According to GGA-PBEsol, zinc-blende AlP (F-43m) (+1.5% biaxial strain in the (111) plane) has an E_strained − E_unstrained of 5.246 meV/atom and an avg. in-plane stress (+ = tension) of 2.687 GPa.
According to r²SCAN, LaLu3O6 (#31) (+2% biaxial strain in the (100) plane, other dimensions held) (remark: doubtful: two programs disagree under PBEsol) has an E_strained − E_unstrained of 10.79 meV/atom.